Calculated properties

| formula | theory | remark | thermochemical threshold energy at 0 K [eV] |
|---|---|---|---|
| gas-phase electron–IrO2 collision process yielding the IrO⁺ fragment ion, a neutral O atom and 2 free electrons | B2GP-PLYP-D3(BJ)//ωB97X-D3(BJ) | not checked against measurements; includes a large, rough spin-orbit shift | 15.24 |
| the gas-phase dissociative electron attachment e⁻ + RuCl(CO)3 → Ru(CO)3 + Cl⁻ | CCSD(T)//ωB97X-D3(BJ) | not checked against measurements | -0.10 |